DFT results

| Formula | Symmetry | Method | ΔEf [eV per atom] |
|---|---|---|---|
| rhombohedral KBiSeTe | No. 160 | LAK | -0.7 |
| hexagonal Sc₅Al | No. 189 | OFR2 | -0.1 |
| tetragonal CrMo₂SiN₂ | No. 99 | RPA@r²SCAN | -0.2 |
| AlBN2 | P21/m | rev-vdW-DF2 | 0.0 |